Simulation summary

Pt3V2 [#139] / MEAM (force field) / compression modulus: 265 GPa
Gd3Ag3Si2Ge [P-62m] / SevenNet-0 (machine-learned potential) / compression modulus: 81 GPa
BrLiO2Po [#11] / PBEsol / compression modulus: 39 GPa
GePtSiZr2 [#12] / PET-OMat-S (machine-learned potential) / compression modulus: 151 GPa